DFT results

SiSe (silicon monoselenide) (space group F-43m, No. 216) | hybrid DFT (HSE06) | calculated bandgap energy: 0.00 eV
MgZn6Se5Te2 (space group R3m, No. 160), (0001) biaxial strain, ε = +0.8% | hybrid DFT (HSE06) | calculated bandgap energy: 1.30 eV
C28H12F4N4O2S2 (space group P-1), at 3 GPa | HSEsol | calculated bandgap energy: 0.76 eV
CuHg2GaSe4 (space group Aem2, No. 39) | hybrid DFT (HSE06) | calculated bandgap energy: 0.35 eV
Ba2GeSe2S2 (space group P2_1/m, No. 11) | r2SCAN50 | calculated bandgap energy: 5.32 eV
CrRu2ZnHg (space group Pmmn) | BEEF-vdW | calculated bandgap energy: 0.00 eV
SeO3 (selenium trioxide) (space group P-42_1c, No. 114), under 4 GPa pressure | GW (G0W0@r2SCAN) | calculated bandgap energy: 5.15 eV
In4Ga3P5Bi2 (space group R3m, No. 160) | optPBE-vdW | calculated bandgap energy: 0.00 eV
Hg3SSe2 (space group P3m1), +2% uniaxial strain along [0001] | CAM-B3LYP | calculated bandgap energy: 2.17 eV
CsTlRuBr6 (space group F-43m, No. 216) | PBEsol+DMFT | calculated bandgap energy: 0.44 eV
CsRbHgTe (space group P4/nmm, No. 129) | hybrid DFT (HSE06) | calculated bandgap energy: 2.55 eV
Ta6Al7 (space group R-3m, No. 166), -3% [11-20] uniaxial strain | DFT (PBEsol) | calculated bandgap energy: 0.00 eV
ordered Rb0.5K0.5Co2Te2 (space group C2/m, No. 12), non-spin-polarized | DFT (PBEsol) | calculated bandgap energy: 0.00 eV
Ga3BP4 (space group P-4m2, No. 115), ordered, space group P-4m2 | hybrid DFT (HSE06) | calculated bandgap energy: 1.40 eV
Zn3P2O8 (space group P-1, No. 2), uniaxial ε_[010] = -2.25%, ε_⊥ = 0 | evGW0@PBEsol (remark: doubtful: the pseudopotential, basis or grid may have caused an error) | calculated bandgap energy: 6.24 eV
Sc4GeTe3 (space group Pm-3m, No. 221) | HSEsol | calculated bandgap energy: 0.00 eV
Y2CrTeO8 (space group Cmmm, No. 65) | hybrid DFT (HSE06) | calculated bandgap energy: 2.17 eV
yttrium zirconate pyrochlore, +2.4% [001] uniaxial strain | DFT (PBEsol) | calculated bandgap energy: 2.72 eV
Hg6TeS3Se2, sheet, +1.6% biaxial strain in its plane | SCAN | calculated bandgap energy: 0.50 eV
B3N2P (space group Fmm2, No. 42), under 2 GPa pressure | HSE06+D3(BJ) | calculated bandgap energy: 0.95 eV
MoAs2 (molybdenum diarsenide) (space group C2/m, No. 12), (010) biaxial strain, ε = +1% | hybrid DFT (HSE06) | calculated bandgap energy: 0.00 eV; vs lab value: unstrained MoAs2 (C2/m): band gap = 0 eV (a metal, no gap)
Ca3LaNP2 (space group Immm) | r2SCAN+rVV10 | calculated bandgap energy: 0.87 eV
B2 NiHf (space group Pm-3m, No. 221) | hybrid DFT (HSE06) | calculated bandgap energy: 0.00 eV
Sc4ZrLi5 (space group P4/mmm) | DFT (PBEsol) | calculated bandgap energy: 0.00 eV